Computed values

LAK on r2SCAN+rVV10 geometries predicts that N_S-doped HfS2 (P-3m1) at 2.08% site fraction, 6.2×10²⁰ N/cm³ (bulk layered crystal, periodic array of neutral dopants, at the undoped r2SCAN+rVV10 lattice, no spin-orbit coupling) (remark: not checked against measurements) has a number of free holes per dopant of 1.

r2SCAN on r2SCAN+rVV10 geometries predicts that S-site-doped 2H-MoS2 (P63/mmc) with an atomic ratio N/(S + N) of 2.08% (7.7×10²⁰ cm⁻³) (bulk layered crystal, periodic array of neutral dopants, at the undoped r2SCAN+rVV10 lattice, no spin-orbit coupling) (remark: not checked against measurements; one dopant per cell can't show mixed charge states) has a number of free holes per dopant of 1.

TASK on r2SCAN geometries predicts that Zn-doped InAlP2 (P-4m2, 3.12% of Al sites substituted, 3.4×10²⁰ cm⁻³) (ordered alloy, periodic array of neutral dopants, at the undoped r2SCAN lattice, no spin-orbit coupling) (remark: not checked against measurements) has a number of free holes per dopant of 1.

HSE06 on r2SCAN geometries predicts that Si3Ge (P-4m2) with Zn on 2.08% of the Si sites (7.5×10²⁰ cm⁻³) (ordered alloy, periodic array of neutral dopants, site beside 2 Si and 2 Ge, at the undoped r2SCAN lattice, site symmetry mm2, no spin-orbit coupling) (remark: not checked against measurements; another form is close in energy, and other methods may prefer it; one dopant per cell can't show mixed charge states) has a number of free holes per dopant of 2.

LAK on r2SCAN geometries predicts that ZnSe (F-43m) at a substitutional Na doping level of 6.9×10²⁰ cm⁻³ (Zn-site dopant fraction x = 3.12%) (periodic array of neutral dopants, at the undoped r2SCAN lattice, no spin-orbit coupling) (remark: not checked against measurements) has a number of free holes per dopant of 1.

LAK on r2SCAN geometries predicts that C_N-doped cubic BN (F-43m) at 3.12% N-site occupancy (2.7×10^21 cm^-3) (periodic array of neutral dopants, at the undoped r2SCAN lattice, site symmetry -43m, no spin-orbit coupling) (remark: not checked against measurements; another form is close in energy, and other methods may prefer it) has a number of free holes per dopant of 1.